formula	symmetry	system	theory	result
TiSb2O5	P2_1/m	-	hybrid DFT (HSE06)	E_form -1.97 eV atom⁻¹
GdLu3O6	R3	-	DFT (r2SCAN)	calculated V(dE_g/dV) 0.53 eV; pressure derivative of the band gap -3.5 meV per GPa; calculated change in the minimum direct gap per unit volumetric strain 0.53 eV; relative gain in the moments on expanding the lattice by 1% in volume 0.02 %
Ba4Mn3O10	Cmce	-	r²SCAN+U	volume per atom 14.1 A^3/atom
Zr2O3S	P4/nmm	gap: HSE06	r²SCAN with the gap of HSE06, with independent particles	thickness for OD 3 at 193 nm 59 nm; Re(ñ) of the film at 193 nm 2.67; film extinction coefficient at 193 nm 1.73
(113)-oriented Zr2Si3 surface	Pmmn	-	DFT (r2SCAN)	E_surf 1.63 J m-2
Ge2VO6	P4_2/mnm	temperature: 300	hybrid DFT (HSE06)	four-phonon scattering fraction for heat-carrying phonons at 300 K (BTE, HSE06) 3.1 %; thermal-conductivity-weighted median phonon mean free path at 300 K from HSE06 BTE calculations 65.4 nm; relative increase in HSE06 κ_ph at T = 300 K with all elements monoisotopic 3.1 %
Ba6PdTi2O11	Immm	gap: HSE06, wavelength: 589, thickness: 500	r²SCAN with independent particles and HSE06's gap, at long wavelengths	index of refraction n(λ → ∞) at the independent-particle level 2.12; long-wavelength birefringence in the independent-particle approximation 0.099
(20-21)-oriented Ti2GeN surface	P6_3/mmc	-	DFT (r2SCAN)	E_surf 1.63 J m-2